First-principles data

Crystal & Symmetry & System & Method & Remark & Result \\
\hline
Ta3NbO10 & P1 & - & GW (G0W0@PBEsol) & - & calculated smallest direct gap 4.584 eV \\
bismuth selenobromide (BiSeBr) & P3m1, no. 156 & - & RPA@r²SCAN & - & energy of formation -0.63 eV/atom \\
CrNaTe2 & P-3m1, no. 164 & - & PBEsol & doubtful: the gap is so narrow that the bands may be inverted & mean electron mass 0.31 m_e \\
Bi4Hf5 & I4/m, no. 87 & - & LDA & - & density of states within about 0.2 eV of the Fermi level 1.027 states/eV per atom \\
Al3Ag2Sr & P6/mmm, no. 191 & - & HSE06 & - & calculated band gap 0.00 eV \\
Al5As4Sb & Imm2, no. 44 & ε_biax = +2.4% in the (001) plane & r²SCAN50 & - & calculated band gap 3.63 eV \\
BaAgCl6 & R-3m & - & LAK & doubtful: it includes the strain energy of another functional's geometry & energy of formation -1.26 eV/atom \\
Zn4Nb & R-3m, no. 166 & - & HSE06 & - & energy of formation 0.07 eV/atom \\